Simulation summary

1. alpha-Al2O3 (space group R-3c), complex of a Zn atom occupying an Al lattice site and a Hf atom occupying an Al lattice site, lowest-energy structure taken separately for each charge: DD-r2SCAN (remark: not checked against measurements) (0/+) defect level above the top of the valence band 1.24 eV, pressure coefficient of ε(+1/0) − EV -2 meV/GPa, pressure coefficient of the depth of the (+1/0) charge transition level below the conduction band edge 52 meV/GPa
2. amorphous In-Zn oxide (In:Zn = 1:2), O atom (bonded to 2 In and 2 Zn; 3.18 Å from the defect) at an O vacancy (charge +2; the missing O was bonded to 2 In and 2 Zn; nearest metals Zn at 2.1 Å, Zn at 2.3 Å, In at 2.4 Å, In at 2.4 Å and Zn at 2.8 Å): DFT-r2SCAN (remark: not checked against measurements; a learned potential made the glass; includes a lasting rearrangement of the glass; without the cell's charged background, about 0.2 eV higher per unit of positive charge; with the core hole its sign may differ) ΔEB(O 1s, initial state) with respect to the pristine-film O average 0.13 eV, initial-state contribution to the O 1s binding energy shift, referenced to the same atom with no defect present 0.18 eV
3. (111) face of bare iridium, ordered monolayer of the carboxylic acid C11H5F17O2 (R-COOH → RCOO* + ½ H2, R = 1H,1H,2H,2H-perfluorodecyl): optB88-vdW on rev-vdW-DF2 geometries (remark: not checked against measurements; a thicker slab probably binds a little more strongly; a small difference, which magnifies errors) ΔE per added molecule (2.24 → 2.62 molecules/nm², ΔE < 0 favorable) -2.7 eV, ΔE per added molecule (2.62 → 3.14 molecules/nm², ΔE < 0 favorable) -2.2 eV
4. Q³ α-cristobalite SiO2(101) surface (4.9 SiOH nm⁻²), band of the scissor of OH2 bonded to La (one mode per cell) at the reacting site before the step La-O-H* + HfCl4 → La-O-HfCl3* + HCl (earlier: LaCp3 binds at O-H and loses Cp as CpH, then H2O replaces the grafted group's Cp with OH, releasing CpH (twice)), cell area 1.6 nm²: r2SCAN+rVV10 (remark: not checked against measurements; other bonds also changed, which the equation doesn't show) IR intensity per cell with the field normal to the surface 36 km/mol
5. surface reaction AlH3I* → AlH2I* + H* over θ-CuAl2(101) (Al/Cu termination): harmonic transition-state theory on r2SCAN+rVV10//rev-vdW-DF2 (remark: the same calculation in rev-vdW-DF2 missed its lab check on barriers; no saddle was found on the path) log10 k_fwd (s⁻¹) at 200 °C 11.2, log10 k_fwd (s⁻¹) at 300 °C 11.6, log10 k_fwd (s⁻¹) at 400 °C 11.9, log10 of the backward rate constant in site⁻¹ s⁻¹ at 300 °C and unit coverages 9.3
6. Al2La intermetallic (space group Fd-3m), disorder due to antisite defects, LRO parameter 0.01, ordered = 1, random = 0, no phonons, orientation-averaged: PBEsol + Kubo-Greenwood (remark: not checked against measurements; the lattice partly rebuilt itself on relaxing; a cell changed shape, which a film might not allow; not fully relaxed) residual resistivity ρ0 151 μΩ·cm
7. adsorbed Ag monomer on compressively strained Cu(110) (1.5%, biaxial): r2SCAN+rVV10 shortest distance to an Cu atom at the most stable adsorption site 2.59 Å, zad − z_top(clean) at the lowest-energy site 1.41 Å, q_Bader at the most stable adsorption site -0.07 e, abs(ms) of the adatom from Hirshfeld partitioning, lowest-energy adsorption site 0.00 μB
8. m-HfO2(-111) chlorinated to 9.2 Cl per nm², reaction Hf(tfac)4* → Hf vacancy + Hf(tfac)4(g) (tfac = trifluoroacetylacetonate) at a top Hf atom (originally bonded to 4 O and 3 Cl), 1.31 nm² surface cell: RPBE//r2SCAN+rVV10 (remark: not checked against measurements; crowded by its periodic images; includes the strain of a crowded layer; may include a rearrangement of the surface) desorption energy (E_des) of the etch product -0.57 eV